Computed values

Task: estimate the HSE12s result for Ba$_2$PdLi$_3$Ga$_4$ (space group P-4m2).
Answer: DOS near E$_F$ (about ±0.2 eV) 0.527 states/eV per atom

Task: estimate the LDA result for TiMnCo$_4$Sn$_2$ (space group P4/nmm).
Answer: DOS near E$_F$ (about ±0.4 eV) 0.661 states/eV per atom, degree of spin polarisation around E$_F$ 0.05 % and largest atomic spin magnetic moment 3.151 Bohr magnetons

Q: What does PET-OMat-S (machine-learned potential) give for NiRh$_2$Ge$_3$ (space group P-3m1) (remark: without LO-TO splitting)?
A: The highest optical phonon frequency at Γ is 188 1/cm.

Q: What does PBEsol+SOC give for AmP (americium phosphide) (space group Fm-3m)?
A: The DOS near E$_F$ (about ±0.2 eV) is 2.115 states/eV per atom, the largest atomic spin magnetic moment is 5.629 Bohr magnetons and the maximum on-site orbital magnetic moment (absolute value) is 1.161 Bohr magnetons.